Computed values

Formula	Space group	Functional	Density of states effective mass for electrons [m0]	Effective density of states in the conduction band at 300 K [cm^-3]	Energy offset of the next same-spin conduction band [eV]	m_h [m0]	Hole density-of-states effective mass [m0]	N_v at 300 K [cm^-3]
Cu2F6Pd	#15	r2SCAN	5.9	3.6e+20	0.09	27	21	2.4e+21
AsNiO6Ti	#163	r²SCAN+U	9.1	6.9e+20	0.00	1.1	1.9	6.5e+19